r²SCAN ΔSCF run on low-density a-InGaZnO₄ model with ρ = 5.24 g·cm⁻³, O atom (neighbours Ga at 1.88 Å (which has 4 O), Zn at 2.01 Å (4 O), Zn at 2.02 Å (4 O), Zn at 2.14 Å (4 O)), defect-free, quenched sample 8 (remark: not checked against measurements; a learned potential made the glass) finished: O 1s chemical shift in binding energy, referenced to the average of all O sites in the defect-free film = 0.29 eV
a collision-limit estimate on CCSD(T)//PBE0-D3(BJ) run on gas-phase reaction SiCl3(OPh) → SiCl3 + OPh (remark: not checked against measurements) finished: upper bound on log10(k∞/s⁻¹) at 200 °C = -26.1, upper bound on log10(k∞/s⁻¹) at 300 °C = -18.0, upper bound on log10(k∞/s⁻¹) at 400 °C = -12.4
r²SCAN+rVV10 run on amorphous Nb2O5, one H2 molecule, at one cell's lowest site, centred 2.46 Å from the nearest atom of the undisturbed glass, closest contact H to Nb 2.46 Å (remark: not checked against measurements; a learned potential made the glass) finished: binding energy of the dissolved species in the host (free gas as zero, negative if bound) = -0.17 eV, zero-point energy correction to the solution energy = 0.12 eV
PBEsol run on polar orthorhombic (Pca21) HfO2 with Co on 3.12% of the cation sites and compensating vacancies on 1.56% of the O sites, stress-free, one quasi-random Hf31CoO63 cell, uniform polarization reversal through the tetragonal structure (remark: the same calculation in r2SCAN+rVV10 missed its lab check; real films switch at far lower fields) finished: intrinsic coercive field from the maximum slope of the switching path, forward = 15.3 MV/cm, Ec,int from the path's maximum slope, backward direction = 13.5 MV/cm
PBE0-D3(BJ) on r²SCAN+rVV10 geometries run on Si₄₄O₆₆ model of amorphous SiOₓ with x = 1.5, reaction Si-Si + NH3 → Si-NH2 + H-Si of one molecule with one Si-Si bond, at one 2.34 Å bond picked as typical, with the attacked Si bonded to 2 O and 2 Si, and the leaving Si to 4 Si at angles of 96°, 97° and 104° to the bond (remark: the glass is a bond-switching model; the highest of 2 saddles) finished: computed Γ-point band gap of the cell at the transition state = 3.36 eV
PBE0-D3(BJ)/SMD//B3LYP-D4 run on the aqueous cleavage of the Si-Ge bond of Si(OH)3-GeH3 (a cluster model of SiGe) by OH⁻, 3 further explicit waters, etchant at 1 mol/L, associative path (remark: this method missed its lab check; ωB97M-V's barriers for Ge and SiGe are far above those from measured etch rates) finished: Δ‡G at 25 °C (greatest increase from the reactants or any preceding local minimum) = 59.3 kJ/mol, common logarithm of the transition-state theory (TST) rate per bond per second in 1 molar etchant at 25 °C = 2.4
ωB97M-V/SMD//B3LYP-D4 run on second intermediate in the aqueous cleavage of the Si-N bond of SiF3-NH2 (a cluster model of silicon nitride) by water, 3 further explicit waters, in pure water, associative path; at this point: adduct finished: Si–N(leaving group) Wiberg bond index = 0.76, IAO partial charge of the central Si = 1.97 e, charge of the departing N atom in the intrinsic atomic orbital basis = -1.02 e, WBI(Si–O, new bond) = 0.65
LDA run on P21/c Hf₀.₅Zr₀.₅O₂ with 3.12% of the cations replaced by Be, charge-balanced by O vacancies at 1.56% site concentration, stress-free, one quasi-random Zr16Hf15BeO63 cell finished: ⟨ε^S⟩, static relative permittivity = 18.1, ε_min^S (static, smallest principal value) = 14.9, intermediate principal static dielectric constant at constant strain = 19.1, highest principal component of the static clamped-strain permittivity = 20.2
r²SCAN+rVV10 run on WF₆ on clean Ti(0001), coverage 0.84 per nm², intact (remark: partly dissociated, with a bond stretched by over 18%; the slab's magnetism is unchecked; the slab's magnetism is probably much exaggerated; at best metastable, as a reacted form is lower in r2SCAN+rVV10) finished: minimum F-Ti distance between adsorbate F and surface Ti = 2.21 Å, largest change in W-F bond length on adsorption = 0.383 Å
transition-state theory on r²SCAN+rVV10 run on amorphous-phase Al₂SiO₅, reaction Si-O + NH3 → Si-NH2 + H-O of one molecule with one Si-O bond, at one 1.57 Å bond picked as typical, with the attacked Si bonded to 4 O, and the leaving O to 1 Si and 1 Al at an angle of 162° to the bond (remark: not checked against measurements; a learned potential made the glass; other bonds change too; the search is unsure in glasses with a metal; the attacked bond doesn't fully break; no tunnelling or back reaction) finished: log₁₀ of the pseudo-first-order rate constant per bond in s⁻¹, in equilibrium with gas at 1 bar and 400 °C = -15.1, log₁₀ of the pseudo-first-order rate constant per bond in s⁻¹, in equilibrium with gas at 1 bar and 900 °C = -4.3
r²SCAN with HSE06 band edges run on monoclinic Al₇BN₈ [No. 8], Y_Al defect, an ordered alloy, on the 4b site with 4 N neighbours at a mean 1.90 Å, in the growth that favours it most, with chemical potentials relative to the elements of -1.6 eV for Y and -0.94 eV for Al (remark: the host itself is unstable; the chemical potentials are unsure; not converged with the cell's size; not checked against measurements) finished: charge-state +3 formation energy (EF at the VB maximum) = -0.99 eV, charge-state +2 formation energy (EF at the VB maximum) = -0.34 eV, charge-state +1 formation energy (EF at the VB maximum) = 0.91 eV, charge-state 0 formation energy (EF at the VB maximum) = 2.11 eV, charge-state -1 formation energy (EF at the VB maximum) = 6.68 eV, charge-state -2 formation energy (EF at the VB maximum) = 11.32 eV
RPBE//r²SCAN+rVV10 run on bare TiN(100), H2 adsorbed on a full inhibitor layer of acetylacetone (enol) (bound by Hacac → C5H7O2* + ½ H2; 3.4 per nm²), 1.78 nm² cell (remark: r2SCAN+rVV10 missed its lab check on layers' densities and losses) finished: molecular adsorption energy, E(surface + molecule) − E(surface) − E(molecule) = 0.22 eV
r²SCAN+rVV10 run on wurtzite GaN with Sc on 33.3% of the cation sites, stress-free, one quasi-random Ga32Sc16N48 cell, uniform polarization reversal through the layered hexagonal structure finished: V‡ per cation site = 23.41 Å³, c/a at the transition state = 1.316, computed band gap (at the transition state) = 2.1 eV
r²SCAN+rVV10//rev-vdW-DF2 run on AlF adlayer on the Al-terminated Al₃Ti(110) surface, 1.4 nm² cell (remark: not checked against measurements; at best metastable in rev-vdW-DF2) finished: integral adsorption energy per adsorbate at 10.7 nm⁻² (negative if bound) = -2.37 eV, integral adsorption energy per adsorbate at 12.9 nm⁻² (negative if bound) = -2.19 eV
r²SCAN+rVV10 run on amorphous Al2O3 with 7.2 OH per nm², reaction O-H* + B2H6 → O-B2H5* + H2, 1.11 nm² cell (remark: this method missed its lab check on barriers; a higher saddle may lie on the way; one patch of a glass that a learned potential made; other bonds change too; the slab has a lower form) finished: apparent activation energy relative to the separated reactants = 0.29 eV
PBEsol + transition-state theory with r²SCAN vibrations run on NiSi [Pnma], stoichiometric crystal (remark: the same calculation in r2SCAN missed its lab check on diffusion in compounds; a lower path may exist) finished: activation energy for net-transport (non-tracer) diffusion of Si along the c axis at 300 °C = 3.18 eV, log₁₀ of the c-axis Si diffusivity for net mass transport (not the tracer diffusivity) in cm²/s at 100 °C = -43.9, log₁₀ of the c-axis Si diffusivity for net mass transport (not the tracer diffusivity) in cm²/s at 300 °C = -29.0, log₁₀ of the c-axis Si diffusivity for net mass transport (not the tracer diffusivity) in cm²/s at 400 °C = -24.8
r²SCAN with HSE06 band edges run on InAl7N8 [Cm], Si on N's site, an ordered alloy, on the 2a site with 4 Al neighbours at a mean 1.94 Å, with chemical potentials relative to the elements of -2.71 eV for Si and -0.2 eV for N (remark: an unsure finite-size correction; not checked against measurements) finished: charge-state +5 formation energy (EF at the VB maximum) = 2.50 eV, charge-state +3 formation energy (EF at the VB maximum) = 5.27 eV
r²SCAN-D4//ωB97X-D3(BJ) run on gas-phase dissociative electron attachment e⁻ + P(OMe) → P⁻ + OCH3 (remark: not checked against measurements) finished: minimum energy thermochemically required for the reaction at 0 K = 2.42 eV
LAK on r²SCAN geometries run on amorphous 1:3:6 indium-gallium-zinc oxide, Ga atom (bonded to 4 O at 1.80 to 1.87 Å) (the 4th highest in coupling of 4 such), defect-free, quenched sample 3 (remark: such values missed their lab check; a learned potential made the glass) finished: ⁷¹Ga quadrupole coupling constant (C_Q) = 11.7 MHz
rev-vdW-DF2//r²SCAN+rVV10 run on SiOCH, modeled as methylated amorphous SiO₂ with 2.8 Si-CH₃ and 1.4 OH per nm², reaction O-[C3H9Si]* + Ru(acac)3 → O-Ru(acac)2* + [C3H9Si]acac (Ru(acac)3 = tris(acetylacetonato)ruthenium) at a full inhibitor layer of (dimethylamino)trimethylsilane (bound by SiMe3(NMe2) + H* → SiC3H9* + C2H7N; 0.7 per nm²), 1.45 nm² cell (remark: not checked against measurements; a higher saddle may lie on the way; from a constrained structure, not a true saddle; one patch of a glass that a learned potential made; the slab may have a lower form) finished: apparent activation energy relative to the separated reactants = 1.87 eV
transition-state theory on r²SCAN+rVV10 run on bare tungsten(110), reaction HfCl4 → HfCl3* + Cl* at a full inhibitor layer of tris(dimethylamino)(methyl)silane (bound by SiMe(NMe2)3 → SiC5H15N2* + C2H6N*; 1.3 per nm²), 1.48 nm² cell, gas at 10 Pa (remark: not checked against measurements; a higher saddle may lie on the way; a product has no bond to the surface, and might desorb; from a constrained structure, not a true saddle; other bonds change too; the inhibitors move aside, over an unknown barrier; the top may be a constrained point on the way into the layer; with estimated vibrations) finished: log10 of the reverse rate constant in s⁻¹ at 250 °C = -2.1
RPBE run on H₂S on clean Cu(100), coverage 0.99 per nm², intact finished: minimum S-Cu distance between adsorbate S and surface Cu = 2.50 Å
PBE0-D3(BJ) run on gaseous ZrCp(OMe)3 finished: shortest centre–ligand Zr–C bond length = 2.534 Å, longest Zr-C bond length, centre to ligand = 2.542 Å, interatomic distance between the central zirconium atom and the oxygen atom of the ligand = 1.933 Å, IAO charge on the central Zr = 1.53 e, net Bader charge on the Zr center = 2.51 e
rev-vdW-DF2 run on cyclic adsorbate cyclo[CCH(O)CHCHCHCH] on a Mo(111) slab finished: Bader charge on the adsorbate (net) = -1.94 e, ΔΦ upon adsorption (1 adsorbate per 1.2 nm²) = -0.32 eV, highest harmonic vibrational frequency of the adsorbate = 3067 1/cm
r²SCAN+rVV10 run on Cr-doped tetragonal (P42/nmc) HfO₂ with Cr on 18.8% of cation sites and compensating vacancies on 4.69% of O sites, stress-free, one quasi-random Hf26Cr6O61 cell (remark: not checked against measurements; the tetragonal cell is distorted, and is tetragonal only on average) finished: ⟨ε∞⟩ = 4.90
r²SCAN+rVV10 run on AlN(101̄0) slab with each top Al terminated by a single NH₂ and each top N by a single H, C atom (in C3H9AlNO; bonded to 3 H and C; one of 2 alike) of the adsorbed product of the step N-AlMe(OiPr)* + NH3 → N-Al(NH2)(OiPr)* + CH4 (earlier: AlMe2(OiPr) monomer binds at N-H and loses Me as CH4), coverage 1.08 per nm² (remark: the product may have lower forms) finished: C-H bond distance = 1.09 Å, r(C-C) = 1.52 Å, perpendicular height above the outermost heavy atom of the adsorbate-free substrate = 2.4 Å
LDA run on a 3-layer stack of H-MoTe2 in AbA BcB CaC stacking, sites lettered from the bottom, anions in capitals (remark: not checked against measurements; the LDA lacks long-range dispersion) finished: interlayer binding energy per van der Waals gap = 13.65 meV Å⁻²
r2SCAN run on amorphous indium zinc oxide with an atomic In:Zn ratio of 2:1, O atom (bonded to 3 In; 3.34 Å from the defect) at interstitial H (charge -1; as a hydroxyl; nearest metals In at 2.6 Å, Zn at 2.7 Å, In at 2.7 Å, In at 2.7 Å and Zn at 2.8 Å) (remark: such values missed their lab check; a learned potential made the glass; it may ionize in a larger cell; metals trap two of the electrons, and in HSE06 such forms are almost never as stable as charge +1) finished: C_Q(¹⁷O) = 5.08 MHz, electric field gradient asymmetry parameter = 0.65
B3LYP-D4/C-PCM run on H₃O⁺-assisted cleavage of the Si–N bond of Si(NH₂)(OH)₂-N(SiH₃)₂ (a Si3N4 model cluster) by HF in water, 3 further explicit waters, etchant at 1 mol/L, its parts already together, associative path (remark: this method missed its lab check; probably overstates the barrier, as another protonated group would leave first; ωB97M-V's Si-N barriers are far below those from measured etch rates) finished: ΔG at 25 °C from the lower to the upper of the two points defining the ωB97M-V barrier = 24.6 kJ/mol
ωB97M-V//ωB97X-D3(BJ) run on gas-phase ion-pair formation e⁻ + Nb(NtBu)Br → Nb(NtBu)⁺ + Br⁻ + e⁻ (remark: not checked against measurements) finished: minimum energy thermochemically required for the reaction at 0 K = 7.12 eV
HSE06 run on Ti replacing Hf near the interface of an amorphous HfO₂ layer on amorphous SiO₂, 0.4 Å into the amorphous HfO2 from interface 2, at a site bonded to 7 O (remark: one site in one model; a metastable level; the glass itself may hold the carrier; includes a wider rearrangement of the stack; not converged with the cell's size; this method missed its lab check; includes rebonding) finished: vertical charge transition level above the VBM of amorphous HfO₂ (charge -3 → -2) = 2.21 eV, E_rel (q: -3 → -2, after the vertical transition) = 2.45 eV, mass-weighted atomic displacement on charge capture or emission, ΔQ (-2/-3) = 23.7 amu^½ Å
optB88-vdW//rev-vdW-DF2 run on CH₃N(C)CH₃(ads) → N(CH₃)₂(ads) + C(ads) on mixed-terminated (Al/Ni) NiAl(110) (remark: not checked against measurements) finished: reaction energy with each species adsorbed separately = 0.12 eV